{"formula": "cubic Laves phase Au2Pb", "case": "+2.4% isotropic strain within the (110) plane", "xc": "r2SCAN meta-GGA", "remark": "without LO-TO splitting", "top zone-centre optical mode [cm^-1]": 170}
{"formula": "orthorhombic titanium orthosilicate", "sg": "#65", "xc": "r2SCAN meta-GGA", "formation energy from the elements [eV/atom]": -3.04}
{"formula": "rhombohedral ordered Cd0.5Zn0.5Se", "sg": "#160", "case": "+1% isotropic strain within the (0001) plane", "xc": "vdW-DF-cx", "volume per atom [Å³/atom]": 25.7}
{"formula": "TaMo3S8", "sg": "P-6m2", "xc": "r2SCAN+D3(BJ)", "lattice parameter along the a axis [Å]": 3.209, "unit-cell parameter c [Å]": 24.58, "mass density [g/cc]": 5.495, "nearest-neighbor distance averaged over all atoms [Å]": 2.417, "distance from sulfur to the closest atom in its first coordination shell [Å]": 2.409, "longest S–X distance (X = first-shell neighbor) [Å]": 2.440}
{"formula": "monoclinic Ag7InO4", "sg": "#12", "case": "pressurized to 20 GPa", "xc": "GGA-PBE", "remark": "doubtful", "distance from indium to the closest atom in its first coordination shell [Å]": 2.186, "longest In–X distance (X = first-shell neighbor) [Å]": 2.186}
{"formula": "monoclinic ordered PdGe0.5Si0.5", "sg": "#4", "xc": "GGA-PBE", "mass density [g/cc]": 8.274, "nearest-neighbor distance averaged over all atoms [Å]": 2.504, "lattice parameter along the a axis [Å]": 4.971, "cell parameter along the b axis [Å]": 4.734, "unit-cell parameter c [Å]": 5.381, "cell angle beta (conventional cell) [degrees]": 96.27}
{"formula": "rhombohedral In3O6Sc", "sg": "#146", "xc": "SevenNet-l3i5 (machine-learned potential)", "bulk elastic modulus [GPa]": 156}
{"formula": "monoclinic GeHf2N4", "sg": "#11", "xc": "MACE-MPA-0 (machine-learned potential)", "bulk elastic modulus [GPa]": 95}
{"formula": "monoclinic AlCo2CuO4", "sg": "#12", "xc": "r2SCAN meta-GGA", "mean density of states in a window of roughly ±0.2 eV centred on E_F [states/eV per atom]": 0.231}
{"formula": "TiPdPt2Si3Ge", "sg": "Pm", "case": "-2.25% uniaxial strain along [001], other dimensions held", "xc": "BLYP", "mean density of states in a window of roughly ±0.2 eV centred on E_F [states/eV per atom]": 0.501}
{"formula": "trigonal MoS4Ta", "sg": "#164", "case": "ε_biax = +1.6% in the (10-10) plane, all other strains zero", "xc": "PBE+D3(BJ)", "nearest-neighbor distance averaged over all atoms [Å]": 2.433, "distance from molybdenum to the closest atom in its first coordination shell [Å]": 2.416, "longest Mo–X distance (X = first-shell neighbor) [Å]": 2.429}
{"formula": "tetragonal CuGaSn", "sg": "#107", "xc": "RPBE", "mean density of states in a window of roughly ±0.2 eV centred on E_F [states/eV per atom]": 0.389, "Fermi velocity averaged over the Fermi surface [10⁵ m/s]": 11.52}